DFT results

crystal  system  functional  remark  result
amorphous In-Zn oxide (In:Zn = 1:5)  In atom (neighbours O at 2.09, 2.13, 2.16, 2.19 and 2.24 Å; nearest metal Zn at 2.97 Å; 3.26 Å from the defect) at interstitial H (charge 0; as H on metal; nearest metals Zn at 1.6 Å, Zn at 1.8 Å, In at 2.7 Å, Zn at 2.9 Å and Zn at 2.9 Å)  HSE06 on r2SCAN geometries  a learned potential made the glass; the structure isn't a minimum in HSE06; this method's Ga and In couplings were 30 to 70% too small in two measured radicals; the isotropic part lacks core polarization; this form is never the stable one in HSE06  Fermi contact term for ¹¹⁵In -47.9 MHz; principal ¹¹⁵In hyperfine coupling constant of least magnitude -47.0 MHz; second-strongest principal hyperfine coupling to the indium-115 nucleus -48.0 MHz; strongest principal hyperfine coupling to the indium-115 nucleus -48.5 MHz
SiH$_2$Cl$_2$ on clean β-Si$_3$N$_4$(0001)  coverage 0.67 per nm², intact  HSE06-D3//r2SCAN+rVV10  not checked against measurements; partly dissociated, with a bond stretched by over 18%; the surface is metastable, as it has a lower form; at best metastable, as a reacted form is lower in r2SCAN+rVV10  electronic adsorption energy ΔE$_{ads}$, exothermic negative -3.75 eV
the reaction CO2* → CO* + O* on Si-terminated tetragonal WSi2(112)  -  harmonic transition-state theory on optB88-vdW//rev-vdW-DF2  the same calculation in rev-vdW-DF2 missed its lab check on barriers; the surface itself rearranges  log10 of the reverse reaction rate per site in s⁻¹ at unit coverages and 300 °C 6.3
amorphous Ga$_2$O$_3$  O atom (neighbours Ga at 1.82 Å (which has 3 O), Ga at 1.85 Å (5 O), Ga at 2.06 Å (5 O); 3.77 Å from the defect) at interstitial H (charge 0; as a hydroxyl; nearest metals Ga at 2.4 Å, Ga at 2.6 Å, Ga at 2.6 Å, Ga at 3.2 Å and Ga at 3.2 Å)  r²SCAN  a learned potential made the glass; this form is never the stable one in HSE06  s-projected atomic spin population (PAW sphere) 0.007 electrons; spin-up minus spin-down p occupancy of the atom's PAW sphere 0.047 electrons
the gas-phase reaction GeCl3(NHMe) → GeCl3 + NHMe  -  a collision-limit estimate on CCSD(T)//PBE0-D3(BJ)  not checked against measurements  upper bound on log10(k∞/s⁻¹) at 200 °C -18.0; upper bound on log10(k∞/s⁻¹) at 300 °C -11.6; upper bound on log10(k∞/s⁻¹) at 400 °C -7.0
gaseous (2,4-dimethylpentadienyl)(ethylcyclopentadienyl)ruthenium (Ru(EtCp)(dmpd))  C atom (bonded to 3 C and Ru; C-C 1.42 to 1.50 Å, C-Ru 2.23 Å), isolated molecule  RPBE ΔSCF on r2SCAN+rVV10 geometries  its lab check passed, but lacked some of these elements  vacuum-referenced C 1s core-level binding energy calibrated against one experimental peak 290.06 eV; ΔBE(C 1s) vs. gas-phase CH$_4$ (reference C bonded to 4 H) -0.78 eV
amorphous InGaZnO4 of low density (5.24 g/cm³)  O atom (bonded to 2 Ga and 1 Zn; 2.98 Å from the defect) at an O vacancy (charge +2; the missing O was bonded to 1 In and 2 Ga; nearest metals Ga at 1.9 Å, Ga at 2.0 Å, In at 2.6 Å, In at 3.0 Å and Zn at 3.5 Å)  HSE06 on r2SCAN geometries  such values missed their lab check; a learned potential made the glass  ¹⁷O quadrupole coupling C_Q (eQV_zz/h) 7.19 MHz
gas-phase reaction BMe2(dmae) → BMe2 + dmae  dmae: 2-dimethylaminoethoxo  PBE0-D3(BJ)  not checked against measurements  bond dissociation enthalpy at 298 K 546.3 kJ/mol; molar reaction entropy Δ_rS_m at 298 K and 1 bar 235 J/(mol K)
gaseous GeBr2I2  name: dibromodiiodogermane  binary-encounter-Bethe (BEB) theory on Hartree-Fock orbitals with an ωB97M-V threshold  not checked against measurements  k$_{iz}$ (Maxwellian, T$_e$ = 2 eV) 7e-16 m³/s; k$_{iz}$ (Maxwellian, T$_e$ = 3 eV) 5.8e-15 m³/s; k$_{iz}$ (Maxwellian, T$_e$ = 5 eV) 3.6e-14 m³/s; k$_{iz}$ (Maxwellian, T$_e$ = 10 eV) 1.7e-13 m³/s
gas-phase DEA reaction C$_2$HF$_5$ + e⁻ → CHF$_2$CF$_2$ + F⁻  parent molecule: pentafluoroethane  PBE0-D3(BJ)//ωB97X-D3(BJ)  not checked against measurements  0 K thermochemical limit for the reaction 1.99 eV
the gas-phase dissociative ionization e⁻ + CF3CH=CHF → CHFCHCF2⁺ + F + 2 e⁻  parent molecule: (E)-1,3,3,3-tetrafluoropropene  B2GP-PLYP-D3(BJ)//ωB97X-D3(BJ)  this method's mean absolute error is over its lab check's limit  0 K thermochemical limit for the reaction 12.41 eV
4-layer stack of InSe in AbbA BccB CbbC BaaB stacking  sites lettered from the bottom, anions in capitals  LDA  not checked against measurements  lattice constant (fixed at the monolayer value) 3.951 Å; ΔV (top vacuum − bottom vacuum) -23.0 mV; vertical 2D polarization (up is positive) -0.204 pC/m